LaRu2Ge2 [I4/mmm] by r2SCAN meta-GGA -> average formation energy E_f for a vacancy set 2.54 eV
LaRhSi2Zn [I-4m2] by r2SCAN meta-GGA -> average formation energy E_f for a vacancy set 1.74 eV
Ge3MoZr4 [I4/mcm] by r2SCAN meta-GGA -> average formation energy E_f for a vacancy set 2.06 eV
Al2CoRu2Ti [P3m1] by r2SCAN meta-GGA -> average formation energy E_f for a vacancy set 2.37 eV
Fe6Ga2Al [C2/m] by r2SCAN meta-GGA -> average formation energy E_f for a vacancy set 1.44 eV
Y4Ni11In20 [C2/m] by r2SCAN meta-GGA -> average formation energy E_f for a vacancy set 0.98 eV
Cu2MgSc2 [P4/mbm] by r2SCAN meta-GGA -> average formation energy E_f for a vacancy set 1.64 eV
AlCaGaSi [Cmcm] by r2SCAN meta-GGA -> average formation energy E_f for a vacancy set 0.62 eV
ZrBeSi [P63/mmc] by r2SCAN meta-GGA -> average formation energy E_f for a vacancy set 2.58 eV
Cu2NiTh [R-3m] by r2SCAN meta-GGA -> average formation energy E_f for a vacancy set 0.41 eV
Mn3Al4 [Immm] by r2SCAN meta-GGA -> average formation energy E_f for a vacancy set 1.49 eV
CsSi20Sr3Zn3 [P42/mmc] by r2SCAN meta-GGA -> average formation energy E_f for a vacancy set 1.69 eV